compound; theory; energy relative to the C2221 phase [meV per atom]
alpha-quartz SiO2; GGA-PBE; 7.21